Simulation summary

At the r2SCAN level, Ta12Al (R-3m) shows a shear modulus of 52 GPa and a Young's modulus (Y) of 144 GPa.
At the r²SCAN+rVV10 level, CuCd4Se5 (I-4m2) shows a shear modulus of 13 GPa and a Young's modulus (Y) of 37 GPa.
At the r2SCAN level, intermetallic MgCoGa (Imma) shows a shear modulus of 71 GPa and a Young's modulus (Y) of 174 GPa.
According to r2SCAN, tantalum tin antimonide (Ta₆SnSb) (Pm-3) has a shear modulus of 72 GPa and a Young's modulus (Y) of 194 GPa.
At the r2SCAN level, Fe2P5O16 (P2/c) shows a shear modulus of 34 GPa and a Young's modulus (Y) of 81 GPa.
According to r²SCAN+rVV10, intermetallic Ba₂PdGa (R3m) has a shear modulus of 4 GPa and a Young's modulus (Y) of 11 GPa.
According to r2SCAN, Na1 Sb1 Se2 (R-3m) has a shear modulus of 25 GPa and a Young's modulus (Y) of 62 GPa.
According to r²SCAN+rVV10, As3 Cu1 Ge2 (Cc) has a shear modulus of 43 GPa and a Young's modulus (Y) of 108 GPa.
According to r2SCAN, thallium yttrium sulfide (TlY₆S₄) (Cmcm) has a shear modulus of 44 GPa and a Young's modulus (Y) of 111 GPa.
According to r2SCAN, barium rhodium antimonide (BaRh₃Sb₂) (C2/m) has a shear modulus of 47 GPa and a Young's modulus (Y) of 121 GPa.
At the r2SCAN level, magnesium titanium oxide (Mg₂Ti₄O₉) (P-3c1) shows a shear modulus of 86 GPa and a Young's modulus (Y) of 225 GPa.
According to r²SCAN+rVV10, intermetallic LaRhBi₂ (P4/nmm) has a shear modulus of 34 GPa and a Young's modulus (Y) of 87 GPa.